crystal & system & theory & remark & ¹¹⁵In nuclear quadrupole coupling constant (C_Q) [MHz] \\
\hline
amorphous indium-zinc oxide (1:2 In:Zn) & In atom (bonded to 6 O at 2.08 to 2.59 Å), defect-free quenched configuration #4 & r²SCAN with semicore states & such values missed their lab check, which had only other elements; a learned potential made the glass & -317 \\